compound & space group & case & functional & remark & result \\
\hline
ZrW2TiC4 & C2/m & (010) slab, film thickness 7.8 Å & PBE & - & density of states within about 0.2 eV of the Fermi level 0.499 states/eV per atom \\
NbIr3 & - & (111) film, thickness ≈ 9 Å, Ni substituted for the outermost Ir & PBE & - & density of states within about 0.2 eV of the Fermi level 0.774 states/eV per atom \\
NbMo2 & Fmmm & - & PW91 & - & density of states within about 0.2 eV of the Fermi level 0.543 states/eV per atom; mean Fermi velocity 7.793 10⁵ m/s \\
B2 CoFe & Pm-3m & (110) slab, film thickness 12.1 Å & LDA & - & density of states within about 0.2 eV of the Fermi level 0.768 states/eV per atom; spin polarisation near the Fermi level -59.67 %; largest spin moment on one atom 2.808 μB \\
MgHg2 & C2/m & (001) slab, film thickness 6.8 Å & PBE & - & density of states within about 0.2 eV of the Fermi level 0.367 states/eV per atom \\
pyrite-type PdSe2 & - & (010) slab, film thickness 6.3 Å & PBEsol & - & density of states within about 0.2 eV of the Fermi level 0.262 states/eV per atom \\
ZrGa2-type TiAl2 & - & (010) slab, film thickness 6.1 Å & r2SCAN & doubtful: the k-mesh, or the interpolation on it, may be too coarse & density of states within about 0.2 eV of the Fermi level 0.381 states/eV per atom \\
AuNiSn & - & (001) film, thickness ≈ 12 Å, In substituted for the outermost Sn & PBEsol & doubtful & density of states within about 0.2 eV of the Fermi level 0.679 states/eV per atom \\